Simulation summary

crystal; symmetry; system; theory; remark; γ_surf [J/m2]
NaLiTe (100); P4/nmm; d_slab = 6.7 Å; GGA-PBEsol; -; 0.45
MgSe2 (100); C2/m; d_slab = 9.2 Å; MS0; doubtful; 0.26
ZrMn6Ge6 (10-11); P6/mmm; d_slab = 3.8 Å; GGA-PBEsol; -; 1.89
GaAl2B2As5; R3m; (11-20) surface, 5.6 Å film; rMS-RPBEl; doubtful: it includes the strain energy of another functional's geometry; 0.54
CoCu7 (010); P21/m; d_slab = 5.0 Å; GGA-PBEsol; -; 2.04
Cd3SSe2 (010); Cc; d_slab = 19.1 Å; Stillinger-Weber (force field); -; 0.84
Rb2CrCl4 (100); I4/mmm; d_slab = 9.9 Å; GGA-PBEsol; -; 0.19
Pd4Au4Bi (100); I4/mmm; d_slab = 8.7 Å; r²SCAN; -; 1.28
CaIrGaAl (11-20); R3m; d_slab = 12.8 Å; r2SCAN+SOC; doubtful: it includes the strain energy of another functional's geometry; 1.33
HgZn2Te3 (010); Imm2; d_slab = 13.2 Å; Stillinger-Weber (force field); -; 0.69
Be2Hf (11-20); P6/mmm; d_slab = 5.6 Å; HSE; doubtful: it includes the strain energy of another functional's geometry; 2.71
TiCo (100); Pnma; d_slab = 5.2 Å; HSE; doubtful: it includes the strain energy of another functional's geometry; 2.50
SrAu2SnS4 (010); I222; d_slab = 15.2 Å; PET-OMat-S (machine-learned potential); -; 0.29
CsCl-type ScPt (110); -; d_slab = 13.8 Å; r²SCAN; -; 1.23
LiPF6 (001); Fm-3m; d_slab = 14.6 Å; optB88-vdW; doubtful: it includes the strain energy of another functional's geometry; 0.23
Sc2Zn2O5 (10-10); P-3m1; d_slab = 8.3 Å; HSE; -; 1.18
NdH2O2Cl; P21/m; (010) surface, 3.8 Å film; GGA-PBEsol; -; 0.36
SrSn2Te3 (11-20); P-3m1; d_slab = 11.3 Å; PET-OMat-S (machine-learned potential); -; 0.37
Au7Ag5 (010); C2/m; d_slab = 8.6 Å; GGA-PBEsol; -; 1.27
Au3CuIn; P21/c; (110) surface, 8.7 Å film; vdW-DF3-opt2; doubtful: it includes the strain energy of another functional's geometry; 1.04
ZrTa2WC4 (11-20); R3m; d_slab = 6.3 Å; optB88-vdW; doubtful: it includes the strain energy of another functional's geometry; 3.27
Ca3Zn (100); Pnma; d_slab = 11.8 Å; HSE; doubtful: it includes the strain energy of another functional's geometry; 0.59
CsGeTaS5; P-1; (100) surface, 13.2 Å film; GGA-PBEsol; -; 0.26
NaNiO2 (010); Pmmn; d_slab = 11.3 Å; optB88-vdW; doubtful: it includes the strain energy of another functional's geometry; 0.43
TiMnRh2; P4/mmm; (110) surface, 6.5 Å film; SevenNet-l3i5 (machine-learned potential); -; 1.54
YNi2B2C; I4/mmm; (100) surface, 7.0 Å film; DFT-LDA; doubtful: it includes the strain energy of another functional's geometry; 2.57
SnGe2SeTe2; Cm; (010) surface, 6.3 Å film; LAK; doubtful: it includes the strain energy of another functional's geometry; 0.23
YZn2Ge2 (001); Cmcm; d_slab = 4.0 Å; HSE; doubtful: it includes the strain energy of another functional's geometry; 0.86
L12 TaCo3; Pm-3m; (311) surface, 5.4 Å film; GGA-PBEsol; -; 3.45
LaPt4CuGa2 (11-20); R-3m; d_slab = 6.4 Å; r2SCAN+SOC; doubtful: it includes the strain energy of another functional's geometry; 1.38
Y2MnAsO8 (100); I-4m2; d_slab = 10.6 Å; optPBE-vdW; doubtful: it includes the strain energy of another functional's geometry; 0.70
Ti3Ta2Ru4Co (110); P4mm; d_slab = 6.4 Å; GGA-PBEsol; -; 2.52